Computed values

Na<sub>6</sub>SbBi (P-6m2, hexagonal), +1% [1-100] uniaxial strain, lateral dimensions fixed; DFT-PBE; computed band gap 0.00 eV
TiSiC<sub>2</sub> (P3m1, trigonal), ε<sub>biax</sub> = -1% in the (0001) plane; DFT-PBE; ΔE vs. the undeformed cell 2.370 meV atom⁻¹; mean in-plane stress σ<sub>∥</sub> (positive = tensile) -3.225 GPa
Pt<sub>3</sub>Mn (Pm-3m, cubic), lattice parameters set to MnCo<sub>3</sub> values; DFT-PBEsol; average nearest-neighbour interatomic distance 2.431 Å; average distance from the Pt site to its 12 nearest neighbors 2.431 Å
InCu<sub>2</sub> (P6<sub>3</sub>/mmc, hexagonal), lattice parameters set to Au<sub>2</sub>In values; vdW-DF-C09; DOS within ~0.2 eV of E<sub>F</sub> 0.299 states/eV per atom